Formula	System	Theory	Multiplicity of the electronic ground state
gaseous WH2Cl⁻	anion of: chlorodihydridotungsten	ωB97M-V//ωB97X-D3(BJ)	5
gaseous Mo(NtBu)(OH)⁺	cation of: (tert-butylimido)(hydroxo)molybdenum	ωB97M-V//ωB97X-D3(BJ)	3
gaseous Rh(OAc)⁺	cation of: (acetato)rhodium	ωB97M-V//ωB97X-D3(BJ)	2
gaseous Mo(EtCp)(CO)(NO)⁻	anion of: carbonyl(ethylcyclopentadienyl)(nitrosyl)molybdenum	ωB97M-V//ωB97X-D3(BJ)	2